formula	case	functional	remark	result
baddeleyite (ZrO2)	N in an interstitial position, charge -2, spin 1/2, about C1 symmetry, nucleus: O with 3 Zr at 2.05 to 2.19 Å and 1 N at 2.20 Å, 2.2 Å from the atom with the most spin	hybrid DFT (HSE06)	this charge is never the stable one	p contribution to the site's PAW-sphere spin magnetisation 0.148 electrons
gas-phase ion-pair formation e⁻ + InMe(NMe3) → In(NMe3)⁺ + CH3⁻ + e⁻	-	ωB97M-V//ωB97X-D3(BJ)	not checked against measurements	thermodynamic threshold (T = 0 K) 7.03 eV
the reaction SiH4* → SiH3* + H* on Mo(110) precovered with 10.7 O per nm²	1.12 nm² cell	harmonic transition-state theory on r2SCAN+rVV10//rev-vdW-DF2	the same calculation in rev-vdW-DF2 missed its lab check on clean surfaces' barriers; the layer rearranges into a lower form than its reference; the layer rearranges into a higher form than its reference, and a lower one may exist; an adsorbed state may be short-lived; the layer has a lower arrangement that the search missed	log10 of the reverse rate constant in s⁻¹ at 300 °C, per site at unit coverages -2.3
amorphous InGaZnO4 quenched at 270 K/ps	O atom (bonded to 1 In, 1 Ga and 2 Zn; 2.66 Å from the defect) at interstitial H (charge -1; as H on metal; nearest metals Ga at 1.6 Å, Zn at 2.5 Å, Zn at 2.8 Å, Ga at 3.1 Å and Ga at 3.2 Å)	DFT (r2SCAN)	such values missed their lab check; a learned potential made the glass; usually not the lowest form at this charge	¹⁷O quadrupole coupling C_Q (eQV_zz/h) 3.87 MHz; EFG asymmetry parameter η 0.20